Calculated properties

Within r2SCAN+rVV10, C17H15BrO (C2) is found to have a gap slope with pressure of -36.3 meV/GPa, a theoretical gap slope with log volume of 0.42 eV, a theoretical least direct gap slope with log volume of 1.30 eV and a hydrostatic bulk modulus of 11.6 GPa.